Simulation summary

B₄TiY (P6/mmm)
functional: DFT (r2SCAN)
volume-normalised absorption cross-section of a small spherical particle in water over 400–700 nm: 14 μm²/μm³
volume-normalised absorption cross-section of a small spherical particle in water over 700–1350 nm: 9.0 μm²/μm³

BaBi₃Pt (Pmn2₁)
functional: r2SCAN+rVV10
volume-normalised absorption cross-section of a small spherical particle in water over 400–700 nm: 16 μm²/μm³
volume-normalised absorption cross-section of a small spherical particle in water over 700–1350 nm: 6.0 μm²/μm³

Bi₂LaO₆ (P-31m)
functional: DFT (r2SCAN)
volume-normalised absorption cross-section of a small spherical particle in water over 400–700 nm: 2.9 μm²/μm³
volume-normalised absorption cross-section of a small spherical particle in water over 700–1350 nm: 2.5 μm²/μm³

BaMgZnIn2 (I-4m2)
functional: DFT (r2SCAN)
volume-normalised absorption cross-section of a small spherical particle in water over 400–700 nm: 17 μm²/μm³
volume-normalised absorption cross-section of a small spherical particle in water over 700–1350 nm: 7.1 μm²/μm³